First-principles data

crystal, theory, remark, "standard deviation over sites of the reaction energy per H of filling the vacancy from H2 gas (charge 0 when empty and +1 when filled, Fermi level at the conduction band minimum) [eV]", "standard deviation over sites of the reaction energy per H of filling the vacancy from H2 gas (charge +2 when empty and +1 when filled, Fermi level at the conduction band minimum) [eV]"
O vacancy capturing one H in amorphous In-Sn-O (In:Sn = 9:1), DD-PBE0, a learned potential made the glass; not checked against measurements, 0.30, 0.35